Computed values

Lu5Ga3 (P63/mcm), temperature: 1200 by PET-MAD corrected by r²SCAN, by classical dynamics -> linear thermal expansivity α averaged over 300–1200 K in molecular dynamics with a DFT-corrected ML force field 13.1 ×10⁻⁶ K⁻¹